We ran r²SCAN ΔSCF on r²SCAN+rVV10 geometries on a surface In atom (bonded to 4 O; 1.2 Å below the adsorbate-free surface's top heavy atom) beside the adsorbed product of the step O-H* + O-ZnEt* → (O)2Zn* + C2H6 (earlier: ZnEt2 binds at O-H and loses Et as C2H6) on amorphous InGaZnO$_4$ with 6.9 OH groups/nm² (surface coverage 0.86 nm⁻²) (remark: its lab check passed, but had no case like this; one small patch, and a learned potential made the glass; the surface is metastable, as it has a lower form; its calibration, in a metal, may not carry over; the product may have lower forms) and found that its In 3d5/2 core ionization energy (relative to the vacuum level of the surface with no adsorbate, calibrated using one experimental peak) is 449.67 eV. We ran r²SCAN+rVV10 on the reaction SiH3(NiPr2) → SiH3* + NiPr2* (dissociative adsorption) on bare anatase TiO$_2$(101) (1.16 nm² supercell) (remark: so low a frequency is only rough) and found that its lower limit of the transition-state imaginary vibrational frequency is 71 cm⁻¹. When Cr substituting for Zr in monoclinic zirconia (space group P2$_1$/c, No. 14) (charge 0, spin 1, about C1 symmetry, nucleus: Zr with 7 O at 2.06 to 2.28 Å, 3.27 Å from the atom with the most spin) is calculated with DD-PBE0 on HSE06 geometries (remark: not checked against measurements), the C$_Q$(⁹¹Zr) is -25.9 MHz. We ran r²SCAN on HSE06 geometries on interstitial O next to interstitial O in HfO2 (space group Pca21) (charge +1, spin 1/2, about C1 symmetry) (remark: this charge is never the stable one; the electron may be partly the host's own) and found that its total net spin on hafnium atoms is -0.01 electrons and its total net spin on oxygen atoms is 1.01 electrons. We ran rev-vdW-DF2 on r²SCAN+rVV10 geometries on the reaction Si-O + CH3OH → Si-OCH3 + H-O of one molecule with one Si-O bond in H-free amorphous silicon oxycarbide with 9 at.% C (Si$_{42}$C$_{10}$O$_{64}$ model) (lowest identified by screening such bonds) (remark: the same calculation in r2SCAN+rVV10 missed its lab check on reaction energies; the glass is a bond-switching model) and found that its ΔE$_r$ with respect to the isolated gas molecule and the empty glass host (exothermic if < 0) is -1.41 eV. When the removal of one surface atom as GeF2(g) on Ge(100)-(2×1), with one Cl on each dimer atom, after replacing 4.7 Cl per nm² by F (1.28 nm² cell) is calculated with HSE06//r²SCAN+rVV10 (remark: not checked against measurements; an upper bound), the energy required for removal at the least strongly held site found, any ligands being taken from the surface is 2.33 eV. When adsorbed atomic Si on the (0001) surface of Ru (space group P63/mmc) (unreconstructed, with the B step (close-packed, with a triangular microfacet), on the vicinal (01-19) surface with terraces 10.5 Å wide on average, between A and B steps in turn, one Si per 8.1 Å of step, with Si at the step, bonded to 1 Ru of the step's foot, 2 Ru of the terrace and 2 Ru of the step's edge) is calculated with DFT (PBEsol) (remark: not checked against measurements), the energy relative to the most stable terrace site is -0.83 eV. When an O atom (bonded to 3 In at 2.03 to 2.17 Å) in amorphous In-Ga-Zn oxide (In:Ga:Zn = 10:1:1) (defect-free, quenched sample 7) is calculated with LAK on r²SCAN geometries (remark: such values missed their lab check; a learned potential made the glass), the ¹⁷O QCC (C_Q) is 3.70 MHz. We ran r²SCAN+rVV10//rev-vdW-DF2 on the reaction ZrF4* + H* → ZrF3* + HF* on Si-terminated ZrSi2(021) (axes c < a < b) (remark: this method puts whole depositions too far uphill) and found that its reaction energy E$_{rxn}$, non-interacting separate adsorbates is 1.54 eV. We ran PBEsol on rescaled r²SCAN geometries on one O atom captured by the B monovacancy in ZrB$_2$ (zirconium diboride) (space group P6/mmm, No. 191) (remark: not checked against measurements) and found that its log10 of the vacancy-to-host-atom ratio at which half of the oxygen is trapped at 100 °C is -44.8, its log10 of the vacancy-to-host-atom ratio at which half of the oxygen is trapped at 400 °C is -25.0 and its log10 of the vacancy-to-host-atom ratio at which half of the oxygen is trapped at 800 °C is -15.8. When one Cl atom on free-standing graphene bearing a 21.8° tilt boundary built from pentagons and heptagons is calculated with HSE06-D3(BJ) on r²SCAN+rVV10 geometries (remark: barely checked against measurements; a lower site may be missing), the E(host) + E(free atom) − E(host + atom) at the lowest-energy site is 0.81 eV, the energy relative to ½ Cl$_2$, at its deepest site is 0.51 eV and the lowest-energy-site energy relative to adsorption on the pristine layer is -0.13 eV. When the etch step (*Si)2SiI2 + I2(g) → (*Si)SiI3 + *SiI (I2 breaking the Si-Si back bond; once the site has reacted with 1 HI) on (111) surface of silicon with every outermost atom terminated by a single hydrogen atom (1.15 nm² surface cell) is calculated with r²SCAN+rVV10 (remark: not checked against measurements), the ΔE$_{ads}$ prior to reaction (< 0 when bound) is -0.56 eV. We ran rev-vdW-DF2 on the reaction Al(N(CH3)2)3Cl* → Al(N(CH3)2)3* + Cl* on Al/Cu-terminated θ-CuAl2(101) (remark: this method puts whole depositions too far uphill; the surface itself rearranges) and found that its reaction energy E$_{rxn}$, non-interacting separate adsorbates is -0.02 eV. We ran HSE06 hybrid DFT on O on N's site next to O on N's site in wurtzite AlN (space group P63mc) (charge +1, spin 1/2, about Cs symmetry, nucleus: Al with 4 N at 1.88 to 1.90 Å, 3.12 Å from the atom with the most spin) (remark: this charge is never the stable one; the isotropic part lacks core polarization) and found that its smallest-magnitude principal component of A(²⁷Al) is 23.7 MHz, its intermediate-magnitude principal value of the ²⁷Al hyperfine tensor is 23.7 MHz and its largest-magnitude principal value of the ²⁷Al hyperfine tensor is 28.2 MHz. We ran HSE06 on r²SCAN+rVV10 geometries on rs-CaO (16-f.u. supercell, 1 Ca replaced with Zn) (fully relaxed) (remark: not checked against measurements) and found that its formation energy from 0.937 CaO (rock salt) + 0.063 ZnO (wurtzite) is 49.9 meV per formula unit. We ran r²SCAN-D4/SMD//B3LYP-D4 on the oxidation of the Ge–Si bond in the SiGe cluster model Ge(SiH$_3$)(OH)F-SiH$_3$ by H$_2$O$_2$ in aqueous solution (3 extra explicit H2O, [etchant] = 1 M, multistep oxidation pathway) (remark: this method missed its lab check; rough, as its top isn't a saddle; ωB97M-V's barriers for Ge and SiGe are far above those from measured etch rates) and found that its Gibbs free energy barrier at 25 °C (largest rise from the reactants or any preceding minimum) is 58.3 kJ mol⁻¹ and its log10 of the per-bond transition state theory rate in s⁻¹ at 25 °C in 1 M etchant is 2.6.